First-principles data

Compound & Case & Theory & Remark & ¹¹⁵In quadrupolar coupling constant C_Q [MHz] \\
\hline
low-density a-InGaZnO$_{4}$ (ρ = 5.53 g/cm³) & In atom (bonded to 5 O at 2.10 to 2.24 Å), melt-quench model no. 5, without defects & HSE06 on r²SCAN geometries & such values missed their lab check, which had only other elements; a learned potential made the glass & -153 \\